* polar orthorhombic (Pca21) ZrO2 with Ba on 6.25% of the cation sites and compensating vacancies on 3.12% of the O sites, clamped to the polar phase's (111) plane at -2% biaxial strain, in its own lowest orientation, one quasi-random Zr30Ba2O62 cell: r2SCAN+rVV10 effective coordination number around Ba 6.8, average first-shell bond length of Ba 2.596 angstrom, effective coordination number around Zr 6.5, average first-shell bond length of Zr 2.126 angstrom, effective coordination number around O 3.2, average first-shell bond length of O 2.127 angstrom
* monoclinic HfO2 (space group P2_1/c), Al–Sn complex (Al_Hf–Sn_Hf), lowest-energy configuration for each charge state: hybrid DFT (HSE06) (remark: not checked against measurements) minimum eigenvalue of the elastic dipole tensor P(q = -1), electron chemical potential at the VBM (positive for a defect that expands the host) -15.4 eV, elastic dipole P_mid (intermediate eigenvalue, positive for outward expansion of the crystal), charge -1, EF = VBM -6.7 eV, largest principal value of the elastic dipole tensor in charge state -1 with the Fermi level at the VBM (positive for lattice expansion) 1.7 eV